## the reaction CNH2* → CNH* + H* on Si/Ti-terminated Ti5Si3(0001)
RPBE//rev-vdW-DF2 results
remark: not checked against measurements; the program warned about an electronic state; an adsorbed atom has sunk below the surface
reaction energy (each species adsorbed separately): -1.08 eV

## CaMgSi₂O₆ in the amorphous state, reaction Si-O + HF → Si-F + H-O of one molecule with one Si-O bond, lowest among the bonds of this kind examined
rev-vdW-DF2 on r2SCAN+rVV10 geometries results
remark: the same calculation in r2SCAN+rVV10 missed its lab check on reaction energies; a learned potential made the glass; the search is unsure in glasses with a metal
reaction energy (from the free gas and the empty glass, negative if favourable): -1.16 eV

## amorphous Si₃N₄ surface terminated with 4.3 NH₂ and 4.3 NH per nm², etch step (*N)2(*NH)SiF + HF(g) + HF(g) → (*N)2SiF2 + *NH2 + HF(g) (HF breaking the Si-N back bond (to *NH), with a second HF as the proton's relay), cleavage of the 1.70 Å bond of the Si initially coordinated by F at 1.61 Å and N at 1.70, 1.78 and 1.82 Å, cell area 1.16 nm²
RPBE//r2SCAN+rVV10 results
remark: not checked against measurements; one patch of a glass that a learned potential made; one site of one small amorphous model; other bonds change too; the surface is metastable, as it has a lower form
reaction energy (from the separated reactants to the separated products, at the best site found): 1.63 eV

## the reaction cyclo[C(O)CCH2CHCCCH2CH2]* → cyclo[CCCH2CH2CCCH2CH]* + O* on Ir(100)
rev-vdW-DF2 results
remark: not checked against measurements
reaction energy (each species adsorbed separately): 0.07 eV